DFT results

crystal & space group & case & theory & cell spin magnetic moment [μ_B] & maximum local spin moment [μ_B] \\
\hline
seligmannite (CuPbAsS3) & - & As_S (q = 0) center (site 4 of 4), 24 atoms per supercell & SCAN+rVV10 & 0.942 & 0.184 \\
rhombohedral ScInMn2O6 & #146 & Ga_In center, 1 in every 4 substituted & r2SCAN+rVV10 & 32 & 3.988 \\